r²SCAN gives Zr2TiN2 (Immm) a magnetic moment per atom of 0.00 μB per atom.